Calculated properties

Task: estimate the LDA result for a neutral vacant P site in tetragonal Co$_2$P [I4/mmm, no. 139] (24-atom supercell at +1.5% (001) epitaxial strain) (remark: doubtful).
Answer: mean density of states in a window of roughly ±0.4 eV centred on E$_F$ 1.079 states/eV per atom and spin polarisation of the electronic states near the Fermi level -21.45 %

Q: What does r2SCAN+D3(BJ) give for Mg2GaAl3O8 [R-3m]?
A: The calculated largest energy gap near the Fermi level is 5.421 eV and the calculated E$_{LUMO}$ − E$_{HOMO}$ is 5.421 eV.